When GaIn$_5$As$_2$Sb$_4$ (#5) is calculated with PBEsol, the volume is 31.3 Å³ per atom.
We ran r²SCAN on IrGeP (#31) and found that its volume is 15.9 Å³ per atom.